Task: estimate the transition-state theory on rev-vdW-DF2//r²SCAN+rVV10 result for the reaction [C2F3O2]* + Ru(EtCp)2 → EtCp* + [C2F3O2]Ru(EtCp)* (Ru(EtCp)2 = bis(ethylcyclopentadienyl)ruthenium) at a full inhibitor layer of CF3COOH (bound by CF3COOH → C2O2F3* + ½ H2; 6.3 per nm²) on bare Ru(0001) slab (1.57 nm² slab cell, gas phase at 10 Pa) (remark: not checked against measurements; a structure isn't fully relaxed; a surface atom is drawn up, over an unknown barrier; from a constrained structure, not a true saddle; its electronic state is in doubt; with estimated vibrations).
Answer: log10 of the first-order rate constant for reaction of the adsorbed species, in s⁻¹, at 250 °C -81.0

Q: What does rev-vdW-DF2 give for SiOCH(CH3)2 on a C54 TiSi2(131) surface terminated by both Si and Ti atoms (indexed with a < b < c)?
A: The shortest O-Ti distance (adsorbate O, surface Ti) is 2.03 Å, the d_min(Si_ads-Si_surf) is 2.41 Å, the shortest Si-Ti distance (adsorbate Si, surface Ti) is 2.75 Å, the C-C bond length of the adsorbed species is 1.52 Å, the carbon–oxygen bond length in the adsorbate is 1.47 Å and the oxygen–silicon bond length in the adsorbate is 1.84 Å.

Task: estimate the RPBE//r²SCAN+rVV10 result for the reaction S-H* + SiMe3(NMe2) → S-SiMe3* + HNMe2 (first ligand exchange) on Ge(100)-(2×1), with one SH and one H on each dimer, and every SH on the same side of the row (1.28 nm² cell) (remark: r2SCAN+rVV10 missed its lab check on barriers; a barrierless path may exist; a lower path may exist; the saddle covers only part of the step).
Answer: energy barrier measured from an intermediate 0.92 eV, TS energy vs. separated reactants 1.13 eV, energy barrier of the reverse surface reaction, from adsorbed products 1.18 eV and energetic span of the reaction path, desorption included (largest rise from any state to a later one) 1.13 eV

Task: estimate the r²SCAN+rVV10 result for the reaction [C2H3O2]* + RuCp2 → C5H5* + [C2H3O2]Ru(C5H5) (RuCp2 = bis(cyclopentadienyl)ruthenium) at a full inhibitor layer of acetic acid (bound by AcOH + OH* → C2H3O2* + H2O; 0.7 per nm²) on methylated amorphous SiO2 with 2.8 × 10¹⁴ Si-CH3/cm² and 1.4 × 10¹⁴ OH/cm² (SiOCH model) (slab cell with a surface area of 1.45 nm²) (remark: not checked against measurements; a higher saddle may lie on the way; from a constrained structure, not a true saddle; one patch of a glass that a learned potential made; the slab may have a lower form).
Answer: apparent activation energy relative to the separated reactants 3.04 eV and reaction barrier from the adsorbed state 3.61 eV

Task: estimate the r²SCAN-D4/SMD//B3LYP-D4 result for the aqueous cleavage of the Si-O bond of Si(OH)F2-OSiH3 (a cluster model of SiO2) by HF with acetic acid (3 further explicit waters, etchant at 1 mol/L, its parts already together, associative path) (remark: this method missed its lab check).
Answer: ΔG of the reactant complex vs. separated reactants (25 °C) 12.4 kJ mol⁻¹, ΔG_TS1 relative to the sum of the isolated reactants (Si–F bond making, T = 25 °C) 27.0 kJ mol⁻¹, Gibbs free energy at 25 °C of adduct intermediate Int1 referenced to the infinitely separated reactants -1.1 kJ mol⁻¹, Gibbs free energy of the second transition state (H transfer) relative to the separated reactants at 25 °C 18.7 kJ mol⁻¹, free energy of intermediate 2 (an adduct) with respect to the isolated reactants at 25 °C 20.9 kJ mol⁻¹ and G(product complex) − G(separated reactants) at 25 °C 19.1 kJ mol⁻¹

Task: estimate the r²SCAN+rVV10 result for the reaction O-H* + Hf(NMe2)4 → O-Hf(NMe2)3* + HNMe2 (Hf(NMe2)4 = tetrakis(dimethylamido)hafnium) at a full inhibitor layer of trimethoxy(propyl)silane (bound by Si(nPr)(OMe)3 + H* → SiC5H13O2* + CH4O; 2.5 per nm²) on amorphous HfO2 with 6.7 OH/nm² (slab cell with a surface area of 1.19 nm²) (remark: not checked against measurements; one patch of a glass that a learned potential made).
Answer: ΔE_rxn (separated reactants → adsorbed products) 0.55 eV and ΔE_rxn (separated reactants → separated products) 0.44 eV

Q: What does ωB97M-V//r²SCAN+rVV10 with a CCSD(T) cluster correction give for the etch step (*Si)2(*SiH)SiH + H2O(g) + H2O(g) → (*Si)2SiH(OH) + *SiH2 + H2O(g) (H2O breaking the Si-Si dimer bond, with a second H2O as the proton's relay) on Si(100)-(2×1), with one H on each dimer atom (1.18 nm² cell) (remark: not checked against measurements)?
A: The ΔEco-ads of the two molecules prior to reaction (negative means binding) is -0.53 eV, the ΔE_rxn (separated reactants → separated products) is -0.79 eV, the reaction energy from the separated reactants to the adsorbed products, before desorption is -1.09 eV and the ΔE_des of the gaseous product is 0.31 eV.

Q: What does HSE06 give for PtIn2 (Fm-3m) (r2SCAN structure)?
A: The ρλ at constant λ is 9.43 ×10⁻¹⁶ Ω m².